First-principles data

Q: What does rev-vdW-DF2 give for Al(acac)I adsorbed on Al/Cu-terminated η2-CuAl(001) (axes b < c < a) (acac: acetylacetonate)?
A: The length of the longest C-O bond within the adsorbed species is 1.50 Å and the d(Al–I) in the adsorbate is 2.52 Å.